Simulation summary

formula & symmetry & system & theory & remark & result \\
\hline
Ag1 Hf1 K1 Se1 Te2 & P21/m, No. 11 & Nb_Hf center & r2SCAN+rVV10 with HSE06 band edges & - & transition level ε(0/-1) measured from the VBM 0.54 eV; transition level ε(0/-1) measured down from the CBM 0.08 eV \\
Cd1 Cu2 Ge1 S2 Se2 & Fmm2, No. 42 & (010)-oriented surface, a half-occupied layer of Cu termination above Se & r2SCAN meta-GGA & - & mean in-plane tensile surface stress 0.1 N/m \\
B2 TiRh & - & (100)-oriented surface, a half-occupied layer of Rh termination above Ti & r2SCAN meta-GGA & - & outward relaxation of surface Rh atoms relative to the slab center -0.27 Å \\
Cu6 P5 Sr2 & I4/mmm, No. 139 & (101)-oriented surface, Cu termination above P, P, Cu and Sr & r2SCAN meta-GGA & - & specific surface energy 0.94 J/m2 \\
Ca1 Cu2 S2 & P-3m1, No. 164 & Co_Cu center & DD-RSH-CAM & - & transition level ε(+1/0) measured from the VBM 1.95 eV; transition level ε(+1/0) measured down from the CBM 1.00 eV \\
C1 Ga1 Nb3 & Cmcm, No. 63 & copper dissolved at low concentration & r2SCAN meta-GGA & it replaces Ga; with a chemical potential of -1.14 eV for the replaced atom & solution enthalpy referenced to the pure solute element 0.17 eV \\
Ta1 W1 & Fd-3m, No. 227 & phosphorus dissolved at low concentration & r2SCAN meta-GGA & it replaces Ta; with a chemical potential of -0.03 eV for the replaced atom & solution enthalpy referenced to the pure solute element 0.37 eV \\
triclinic CaSi2O5 & - & Si_i center & r2SCAN with HSE06 band edges & - & transition level ε(+4/+3) measured from the VBM 2.95 eV; transition level ε(+4/+3) measured down from the CBM 3.99 eV; transition level ε(+3/+2) measured from the VBM 3.23 eV; transition level ε(+3/+2) measured down from the CBM 3.71 eV; transition level ε(+2/+1) measured from the VBM 4.01 eV; transition level ε(+2/+1) measured down from the CBM 2.92 eV \\
Mg2 S2 Se1 Zn1 & Cmc21, No. 36 & H_i center & r2SCAN with HSE06 band edges & - & transition level ε(+1/-1) measured from the VBM 2.19 eV; transition level ε(+1/-1) measured down from the CBM 1.62 eV \\
ordered SrSe0.75S0.25 & R-3m, No. 166 & F_Se center, 6c site (0, 0, 0.25), most favorable growth conditions for this defect & r2SCAN+rVV10 with HSE06 band edges & further charges may be stable & formation energy (charge +1, Fermi level at VBM) -1.65 eV; formation energy (charge -1, Fermi level at VBM) 4.73 eV \\
2H-MoS2 & P63/mmc & F on S's site next to N on S's site & HSE06 hybrid DFT & - & total spin moment for q = 0 0 μ_B; total spin moment for q = -1 1 μ_B \\
alpha-Ge & - & In_Ge-Vac_Ge associate & r2SCAN meta-GGA & - & transition level ε(-1/-2) measured from the VBM 0.28 eV; transition level ε(-2/-3) measured from the VBM 0.46 eV \\
Cu2 Mg1 S4 Ti1 & I-42m, No. 121 & Ti_Mg center, at the defect's most favorable μ limit & r2SCAN with HSE06 band edges & - & formation energy (charge +2, Fermi level at VBM) -0.28 eV; formation energy (charge +1, Fermi level at VBM) 0.45 eV; formation energy (charge 0, Fermi level at VBM) 1.98 eV; formation energy (charge -1, Fermi level at VBM) 3.86 eV; formation energy (charge -2, Fermi level at VBM) 6.18 eV \\
hexagonal BaAl2O4 & P63 & (0001) surface, ending in BaO over Ba3O3, from the bulk band edges & HSE06 hybrid DFT & - & conduction band minimum below the vacuum level 0.11 eV \\
AgMg2AlTe4 & I-42m & (110) surface, ending in AgAlTe2 over Te, from the bulk band edges & r2SCAN+rVV10 & - & ionisation energy 5.79 eV \\
Ge3 Y2 & Immm, No. 71 & (011)-oriented surface, a half-occupied layer of Ge termination above Y & r2SCAN meta-GGA & - & mean in-plane tensile surface stress 0.7 N/m \\
chalcopyrite CdGeP2 & - & Mn_Ge center & r2SCAN with HSE06 band edges & - & transition level ε(0/-1) measured from the VBM 0.66 eV; transition level ε(0/-1) measured down from the CBM 1.01 eV; transition level ε(-1/-2) measured from the VBM 1.06 eV; transition level ε(-1/-2) measured down from the CBM 0.60 eV \\
FeH10C8O12 & P-1 & - & r2SCAN+U+rVV10 & - & energy above hull (E_hull) 195 meV atom⁻¹; D_calc 2.11 g/cm3 \\
In1 La1 Pt2 & P63/mmc, No. 194 & (10-10)-oriented surface, a half-occupied layer of In termination above LaPt2 & r2SCAN meta-GGA & - & specific surface energy 1.17 J/m2 \\
zinc-blende AlN & - & C_N center & HSE06 hybrid DFT & - & transition level ε(+1/0) measured from the VBM 0.89 eV; transition level ε(+1/0) measured down from the CBM 3.67 eV; transition level ε(0/-1) measured from the VBM 1.87 eV; transition level ε(0/-1) measured down from the CBM 2.69 eV \\
GaN & P63mc & Sb migration by the interstitial mechanism, wurtzite, charge +3 & HSE06 hybrid DFT & In r2SCAN another form that isn't compact lies up to 0.1 eV below the one that the barrier counts from & E_mig within the (0 0 1) plane 1.72 eV \\
Au1 Ga4 Pt3 Sr2 & P-4m2, No. 115 & (100)-oriented surface, SrPtAuGa2 termination above SrPt2Ga2 & r2SCAN meta-GGA & - & E_vac − EF 3.82 eV \\
Ba2LaRuO6 & C2/m & (11-1) surface, ending in O over LaRuO2, from the bulk band edges & r2SCAN meta-GGA & - & conduction band minimum below the vacuum level 3.12 eV \\
F2 Sr2 Te1 & I4/mmm, No. 139 & Vac_Te center & r2SCAN with HSE06 band edges & further charges may be stable & zero-phonon energy for electron capture at a centre of charge +2 1.59 eV; E_rel (e⁻ capture at q = +2) 0.65 eV; mean phonon energy Eph for capture of an electron by the +2 charge state 20 meV; lower bound on the HR factor for electron capture at charge +2 32.0; classical barrier height Eb for radiationless electron capture at defect charge +2 0.34 eV; luminescence peak if a centre of charge +2 captures an electron radiatively 0.94 eV \\